Simulation summary

| Compound | Case | Method | Remark | E_B(In 3d) − ⟨E_B(In 3d, defect-free film)⟩ [eV] |
|---|---|---|---|---|
| amorphous In2O3 | In atom (neighbours O at 2.13, 2.18, 2.20, 2.25 and 2.29 Å; H at 1.89 Å; nearest metal In at 3.21 Å; 1.89 Å from the defect) at an O vacancy holding one H (charge +1; as H on metal; the missing O was bonded to 4 In; nearest metals In at 2.3 Å, In at 2.4 Å, In at 2.5 Å, In at 2.6 Å and In at 3.5 Å) | r2SCAN ΔSCF | not checked against measurements; a learned potential made the glass; without the cell's charged background, about 0.2 eV higher per unit of positive charge | -0.01 |